First-principles data

Q: What does HSE06 give for the Al_Si-V_O complex in zircon (ZrSiO4) (charge 0, spin 1/2, about Cs symmetry, nucleus: O with 1 Al at 1.71 Å and 2 Zr at 2.12 to 2.14 Å, 1.71 Å from the atom with the most spin) (remark: the sign means little, as η is near 1)?
A: The ¹⁷O NQCC is -2.34 MHz and the η_Q is 0.94.

Task: estimate the rev-vdW-DF2 result for the reaction Hf(NH2)Cp2Cl2* → HfCp2Cl2* + NH2* on Hf/N-terminated HfN(100).
Answer: d(Hf–N) at the transition state for the bond being cleaved 3.23 angstrom, transition-state imaginary-mode wavenumber with immobile slab atoms, sign dropped 56 cm⁻¹, total net Bader charge of the adsorbed species in the TS geometry -1.23 e and ZPE correction to the forward barrier 0.09 eV

Task: estimate the HISS + transition-state theory with r2SCAN prefactors result for interstitial H in amorphous In-Ga-Sn-Zn oxide (In:Ga:Sn:Zn = 2:1:1:2) (number of atoms: 145, sample index: 5) (remark: a learned potential made the glass; the activation energy is too high, to judge by measurements on In-Ga-Zn oxides).
Answer: log10 D (cm²/s) at 100 °C, q = +1 -21.0, log10 D (cm²/s) at 200 °C, q = +1 -16.7, log10 D (cm²/s) at 300 °C, q = +1 -13.8 and log10 D (cm²/s) at 400 °C, q = +1 -11.9

Task: estimate the r²SCAN result for a Ga atom (bonded to 4 O; 3.71 Å from the defect) at an O vacancy holding one H (charge -1; as H on metal; the missing O was bonded to 1 In, 1 Ga and 1 Zn; nearest metals Zn at 1.7 Å, In at 2.0 Å, Ga at 2.6 Å, Ga at 3.4 Å and Ga at 3.6 Å) in amorphous InGaZnO4 (cooled at 3 K/ps) (remark: such values missed their lab check; a learned potential made the glass; metals trap two of the electrons, and in HSE06 such forms are almost never as stable as charge +1).
Answer: ⁷¹Ga quadrupole coupling C_Q (eQV_zz/h) -26.1 MHz and asymmetry parameter η of the electric field gradient tensor 0.38